Calculated properties

exit-channel complex of the gas-phase TiBr4 + AlH3 → TiHBr3 + AlH2Br ligand exchange, singlet; ωB97X-D3(BJ); d(Al–Br) for the bond formed by the reaction: 2.25 angstrom; Mayer bond order of the Al–Br bond formed in the reaction: 1.18